Calculated properties

crystal, system, functional, remark, result
MoCp adsorbed on Mo/Si-terminated tetragonal MoSi2(110), -, r2SCAN+rVV10//rev-vdW-DF2, the same calculation in rev-vdW-DF2 missed its lab check, formation energy E_f with respect to solid molybdenum and gaseous CH₄ and H₂ 5.65 eV
isolated neutral Be–Ca diatomic system, "head-on approach along the lowest potential curve found, at the stated c.m. energy", scalar-relativistic LDA, not checked against measurements, r_min(E = 1 eV) 2.094 Å; r_min(E = 3 eV) 1.693 Å; r_min(E = 10 eV) 1.252 Å; r_min(E = 30 eV) 0.970 Å; r_min(E = 100 eV) 0.696 Å; r_min(E = 300 eV) 0.458 Å